DFT results

r2SCAN predicts that Fe2RhIrAl in I4mm has a magnetic moment of 1.47 μB/atom.

r2SCAN+rVV10 gives UO2F in P21/m a magnetic moment of 0.00 μB/atom.

r2SCAN gives Pb2Bi4Sb2Te11 in R-3m a magnetic moment of 0.00 μB/atom.

HSEsol predicts that α-sodium antimony disulfide has a magnetic moment of 0.00 μB/atom.

r2SCAN+U gives Fe3V2O8 in P-1 (remark: the magnetic order is undecided) a magnetic moment of 0.15 μB/atom.

r2SCAN gives CsYCd3S5 in R3m a magnetic moment of 0.00 μB/atom.

r2SCAN gives HfTaV3W in P63mc a magnetic moment of 0.00 μB/atom.

r2SCAN predicts that calcium carbonate (CaCO3) in P2_12_12_1 has a magnetic moment of 0.00 μB/atom.

r2SCAN+U gives Fe2F7 in P2_1 a magnetic moment of 0.00 μB/atom.

r2SCAN gives Cs2Sr2U2O9 in P-3m1 a magnetic moment of 0.00 μB/atom.

HSE06 predicts that thortveitite (scandium disilicate) has a magnetic moment of 0.00 μB/atom.

r2SCAN+rVV10 predicts that Cs7Cu2Cl11 in P-1 (remark: the magnetic order is undecided) has a magnetic moment of 0.10 μB/atom.